DFT results

Compound & Case & Method & Remark & Result \\
\hline
fluorine segregated at the Ru(0001)∥TiN(001) coincidence interface & 1 solute per 1.01 nm², 16:11 surface unit cell match, twist angle 4.3°, TiN strain 3.1% and -0.2% & DFT (PBEsol) & the same calculation in r2SCAN missed its lab check; an idealized interface, with no sites tried inside the TiN & ΔW_sep per solute atom (Rice-Wang), solute on the TiN fracture surface, negative for embrittlement -2.76 eV \\
bcc Mo Σ11 (332)[11̄0] symmetric tilt grain boundary containing Ar & areal solute density 1/0.93 nm⁻² & DFT (PBEsol) & only its sign in r2SCAN was checked against measurements & Rice-Wang strengthening energy per solute atom (positive = strengthening, negative = embrittling), solute left at its as-cleaved site -5.15 eV \\
Ni segregant at the N-terminated Mo(110)/TiN(111) coincidence interface & 1 solute per 0.98 nm², 14:13 surface unit cell match, twist angle 0.8°, TiN strain 0.2% and -2.7% & DFT (PBEsol) & the same calculation in r2SCAN missed its lab check; an idealized interface, with no sites tried inside the TiN; the fracture surfaces are metastable & ΔW_sep per solute atom (Rice-Wang), solute on the TiN fracture surface, negative for embrittlement -0.63 eV \\
Ta on the Al sublattice at the Σ5 (310)[001] symmetric tilt GB of Cu3Au-type Al₃Sc & areal solute density 1/1.06 nm⁻² & DFT (PBEsol) & not checked against measurements & Rice-Wang change in cleavage work per impurity atom (negative when embrittling), impurity at its minimum-energy site on either cleaved surface 0.92 eV \\
Si at the Σ5 (001) twist grain boundary in fcc Al & one solute atom per 0.80 nm² & DFT (PBEsol) & only its sign in r2SCAN was checked against measurements & Rice-Wang change in cleavage work per impurity atom (negative when embrittling), impurity at its minimum-energy site on either cleaved surface 0.11 eV \\
Ni_Co substitution at the CSL Σ5 (310)[001] symmetric tilt boundary in CaF2-structured CoSi₂ & areal solute density 1/0.89 nm⁻² & RPBE & not checked against measurements; the host has moments that may be an artifact; the fracture surfaces are metastable & Rice-Wang change in cleavage work per impurity atom (negative when embrittling), impurity at its minimum-energy site on either cleaved surface -0.24 eV \\
H-doped Σ5 (310)[001] symmetric tilt grain boundary of bcc W & areal solute density 1/0.79 nm⁻² & DFT (PBEsol) & only its sign in r2SCAN was checked against measurements & Rice-Wang change in cleavage work per impurity atom (negative when embrittling), impurity at its minimum-energy site on either cleaved surface -0.56 eV \\
interfacial Ag at coincident Ru(0001)/3C-SiC(111) (Si-terminated) & 1 solute per 0.76 nm², 4:3 surface unit cell match, twist angle 30°, SiC strain 1.4% and 1.4% & DFT (PBEsol) & the same calculation in r2SCAN missed its lab check; an idealized interface, with no sites tried inside the SiC; includes a transfer of charge that parted faces wouldn't have & ΔW_sep per solute atom (Rice-Wang), solute on the SiC fracture surface, negative for embrittlement -0.95 eV \\
Al at the Rh(111)/Ti(0001) coincidence interface & one solute per 1.00 nm² of interface, lattice-matched at 16:13 surface cells with a 13.9° twist, mismatch strain of 1.6% and 1.6% taken up by Ti & DFT (PBEsol) & the same calculation in r2SCAN missed its lab check; an idealized interface, with no sites tried inside the Ti; the conductor would break within itself first & change in Griffith work of interfacial separation per solute atom (Rice-Wang, negative if embrittling), solute on the rhodium fracture surface -0.36 eV \\
C substituting for Si at the coincidence interface of C54 TiSi2(001) with Ru(0001) & one solute atom per 0.79 nm², matched at 1:3 surface cells, rotated by 29.9°, Ru strained by 2% and 1.4%, with a the shortest axis and c the longest & DFT (r2SCAN) & this method missed its lab check; an idealized interface, with no sites tried inside the Ru; may depend strongly on the coverage; the conductor would break within itself first & change in Griffith work of interfacial separation per solute atom (Rice-Wang, negative if embrittling), solute on the ruthenium fracture surface -1.96 eV; change in work of separation per area for cleavage that leaves the solute on ruthenium -0.40 J/m2 \\
Mn at the Σ13 (31-40)[0001] symmetric tilt grain boundary in hcp Ru & one solute atom per 0.83 nm² & RPBE & only its sign in r2SCAN was checked against measurements; the host has moments that may be an artifact & Rice-Wang change in cleavage work per impurity atom (negative when embrittling), impurity at its minimum-energy site on either cleaved surface -0.50 eV \\
Si substituting for Ti at the Σ5 (210)[001] symmetric tilt boundary in rocksalt TiN & areal solute density 1/0.80 nm⁻² & DFT (r2SCAN) & not checked against measurements & Rice-Wang change in cleavage work per impurity atom (negative when embrittling), impurity at its minimum-energy site on either cleaved surface -0.68 eV; Δ(2γ_int), solute at its most stable site on either fracture surface -0.14 J/m2; E_seg^FS (substitutional in bulk TiN → lowest-energy site on either fracture surface, negative = bound) -1.61 eV \\